DFT results

[r²SCAN+U] triclinic Cr3F19Sr5 in P1: mean Sr Bader volume = 16.7 Å^3, mean Cr Bader volume = 7.5 Å^3, mean F Bader volume = 13.9 Å^3